First-principles data

Within PBEsol ΔSCF on r2SCAN+rVV10 geometries, a surface Zn atom (bonded to 3 O, and to Cl of the adsorbate; 1.5 Å below the adsorbate-free surface's top heavy atom; one of 2 alike) beside reacted HCl (split into Cl (on Zn) and H (on O)) on bare amorphous InGaZnO4 (coverage 0.86 per nm²) (remark: its lab check passed, but had no case like this; one small patch, and a learned potential made the glass; its calibration, in a metal, may not carry over; other products may be lower) is found to have a Zn 2p3/2 binding energy (referenced to the vacuum level of the adsorbate-free surface, calibrated to one measured line) of 1027.35 eV.